At the r²SCAN level, Hf2As (Pnma) shows a ρλ along the worst axis of 38.4 ×10⁻¹⁶ Ω m². According to r²SCAN, LaPd2Au (No. 166) has a ρλ along the worst axis of 28.2 ×10⁻¹⁶ Ω m².